DFT results

Formula & System & Theory & Remark & Result \\
\hline
nitrogen-on-oxygen substitutional defect in amorphous indium-gallium-zinc oxide (In:Ga:Zn molar ratio of 4:2:3) & E$_F$ at the CBM, chemical potentials referenced to ½N$_2$ and ½O$_2$ & HISS & a learned potential made the glass; not checked against measurements, and a related check on crystals missed; a single hole may be bound too weakly & σ of the defect formation energy E^f over all sampled sites for q = 0 0.26 eV \\
F on O's site in amorphous In-Ga oxide (In:Ga = 1:5) & Fermi level at the conduction band minimum, against ½F2 and ½O2 & HSE06 & a learned potential made the glass; not checked against measurements & σ of the defect formation energy E^f over all sampled sites for q = +1 0.46 eV \\
interstitial O in amorphous In-Zn oxide (In:Zn = 1:2) & Fermi level at the conduction band minimum, against ½O2 & HSE06 (relaxed in HSE06) & a learned potential made the glass; not checked against measurements, and a related check on crystals missed & σ of the defect formation energy E^f over all sampled sites for q = 0 0.20 eV; σ of the defect formation energy E^f over all sampled sites for q = -1 0.29 eV; σ of the defect formation energy E^f over all sampled sites for q = -2 0.44 eV \\
F on O's site in amorphous In-Zn oxide (In:Zn = 2:1) & Fermi level at the conduction band minimum, against ½F2 and ½O2 & HSE06 (relaxed in HSE06) & a learned potential made the glass; not checked against measurements; only 8 of 16 sites gave a value; the sites that gave a value needn't be typical; some sites trap no further electrons; some of its traps are shallow in r2SCAN, and may ionise in a larger cell & σ of the defect formation energy E^f over all sampled sites for q = -1 0.60 eV \\
single Cl-for-O substitution in a low-density model of amorphous InGaZnO$_4$ at 4.75 g/cm³ & E$_F$ at the CBM, chemical potentials referenced to ½Cl$_2$ and ½O$_2$ & r2SCAN & a learned potential made the glass; not checked against measurements & σ of the defect formation energy E^f over all sampled sites for q = +1 0.44 eV \\
an O vacancy holding two H in amorphous In-Ga-Zn oxide (In:Ga:Zn = 1:1:4) & Fermi level at the conduction band minimum, against ½O2 and ½H2 & HSE06 & a learned potential made the glass; not checked against measurements & σ of the defect formation energy E^f over all sampled sites for q = +2 0.33 eV; σ of the defect formation energy E^f over all sampled sites for q = 0 0.42 eV \\
an O vacancy holding two H in amorphous In-Ga-Zn oxide (In:Ga:Zn = 5:1:6) & Fermi level at the conduction band minimum, against ½O2 and ½H2 & HISS & a learned potential made the glass; not checked against measurements & σ of the defect formation energy E^f over all sampled sites for q = +2 0.67 eV \\
H_i in a-In-Ga-O (In:Ga = 1:2) & E$_F$ at the CBM, referenced to ½H$_2$ & r2SCAN & a learned potential made the glass; not checked against measurements; some of its traps are shallow in r2SCAN, and may ionise in a larger cell & σ of the defect formation energy E^f over all sampled sites for q = -1 0.38 eV \\
N on O's site in amorphous In-Ga-Zn oxide (In:Ga:Zn = 2:2:1) & Fermi level at the conduction band minimum, against ½N2 and ½O2 & r2SCAN & a learned potential made the glass; not checked against measurements, and a related check on crystals missed; a single hole may be bound too weakly & σ of the defect formation energy E^f over all sampled sites for q = 0 0.18 eV \\
fluorine-on-oxygen substitutional defect in amorphous indium-gallium-zinc oxide (In:Ga:Zn molar ratio of 3:2:1) & E$_F$ at the CBM, chemical potentials referenced to ½F$_2$ and ½O$_2$ & DD-PBE0 & a learned potential made the glass; not checked against measurements; some of its traps are shallow in r2SCAN, and may ionise in a larger cell & σ of the defect formation energy E^f over all sampled sites for q = -1 0.59 eV \\
nitrogen-on-oxygen substitutional defect in amorphous indium-gallium-zinc oxide (In:Ga:Zn molar ratio of 1:4:1) & E$_F$ at the CBM, chemical potentials referenced to ½N$_2$ and ½O$_2$ & HISS & a learned potential made the glass; not checked against measurements, and a related check on crystals missed & σ of the defect formation energy E^f over all sampled sites for q = +1 0.50 eV; σ of the defect formation energy E^f over all sampled sites for q = -1 0.34 eV \\
V_O-2H complex in a-InGaZnO with In:Ga:Zn = 1:2:1 & E$_F$ at the CBM, chemical potentials referenced to ½O$_2$ and ½H$_2$ & r2SCAN & a learned potential made the glass; not checked against measurements & σ of the defect formation energy E^f over all sampled sites for q = +2 0.34 eV; σ of the defect formation energy E^f over all sampled sites for q = 0 0.33 eV \\
N on O's site in amorphous In-Ga-Zn oxide (In:Ga:Zn = 5:1:3) & Fermi level at the conduction band minimum, against ½N2 and ½O2 & DD-PBE0 & a learned potential made the glass; not checked against measurements, and a related check on crystals missed; a single hole may be bound too weakly & σ of the defect formation energy E^f over all sampled sites for q = 0 0.25 eV \\
V_O containing one H in amorphous In_3Ga_1Zn_2O_x & E$_F$ at the CBM, chemical potentials referenced to ½O$_2$ and ½H$_2$ & r2SCAN & a learned potential made the glass; not checked against measurements; some of its traps are shallow in r2SCAN, and may ionise in a larger cell & σ of the defect formation energy E^f over all sampled sites for q = -1 0.53 eV \\
nitrogen-on-oxygen substitutional defect in amorphous indium-gallium-zinc oxide (In:Ga:Zn molar ratio of 2:1:1) & E$_F$ at the CBM, chemical potentials referenced to ½N$_2$ and ½O$_2$ & HISS & a learned potential made the glass; not checked against measurements, and a related check on crystals missed; a single hole may be bound too weakly & σ of the defect formation energy E^f over all sampled sites for q = 0 0.28 eV \\
V_O containing one H in amorphous In_3Sn_1Zn_2O_x & E$_F$ at the CBM, chemical potentials referenced to ½O$_2$ and ½H$_2$ & HSE06 & a learned potential made the glass; not checked against measurements; some of its traps are shallow in r2SCAN, and may ionise in a larger cell & σ of the defect formation energy E^f over all sampled sites for q = -1 0.83 eV \\